Formula  Space group  Functional  Density of states at the Fermi energy [per eV per atom]
Pd₆Hf₅Mg  Immm, No. 71  r2SCAN  0.70
Pd₅MgP₂  Immm, No. 71  r2SCAN  0.37
PtRhVNb  Pmmm, No. 47  r2SCAN  0.64
Rh₂AuS₄  Fd3̄m, No. 227  r2SCAN  0.77
ordered CuIn₀.₅Ga₁.₅  P4̄m2, No. 115  r2SCAN  0.29
Ag₇Mg  Fm3̄m, No. 225  r2SCAN  0.30
ZnPdSr  P6̄m2, No. 187  r2SCAN  0.39
Ba2SrSn2As4  C2/m  r2SCAN+rVV10  0.12
IrScLa  P4/nmm, No. 129  r2SCAN  1.08
Al₅RhFe₄  Pmmm, No. 47  r2SCAN  0.30
Sn₂Y₆ON  Fm3̄m, No. 225  r2SCAN  0.65
Al₆RhLa  P4/mmm, No. 123  r2SCAN  0.28
Y₄PTeS₂  P2/m, No. 10  r2SCAN  0.36
Al₅Ag₃Sr₂  Ibam, No. 72  r2SCAN  0.42
Y2AgAu6  C2/m  r2SCAN  0.44
Rh₃Mg₂P  R3̄m, No. 166  r2SCAN  0.52